DFT results

crystal, case, method, remark, vertical CTL (-1 → 0) referenced to the Si VBM [eV], Franck-Condon shift in the final state of the -1 → 0 charge transition [eV], "1D configuration coordinate offset ΔQ, charge states 0/-1 [amu^½ Å]"
SiO2 on (111)-oriented Si (structure model 2), "Si dangling bond (backed by three Si, a centre of the Pb family) near the interface, 1.1 Å from interface 2 on the Si side", HSE, one site in one model; this method failed its lab check, 0.49, 0.50, 3.0